DFT results

formula  system  functional  remark  hydrogen binding energy at εF = ε_VBM(Ge), taking interstitial H at a depth of 6.3 Å in Ge as the reference (positive when binding is favourable) [eV]  binding energy Eb vs. H_i located 6.3 Å into the Ge (EF at mid-gap of Ge, positive = bound) [eV]  binding energy EB in the n-type limit (EF at the Ge CBM, reference: H interstitial 6.3 Å into the Ge, positive means bound) [eV]
near-interface Ge DB (three Ge back bonds) with extra H in GeO2/Ge(001)  1.4 angstroms inside the germanium from interface 2  HSE  one site in one model; a lower structure may be missing; not checked against measurements  1.81  1.93  1.27